Simulation summary

We ran DFT (PBE) on Be2CaCS (No. 156) (+3.6% biaxial strain in the (0001) plane) and found that its volume is 13.7 Å³/atom. When elemental silicon (Si) is calculated with GW (G₀W₀@PBE), the calculated band gap is 1.08 eV. In experiments on it, the band gap is 1.14 eV (diamond, 298 K).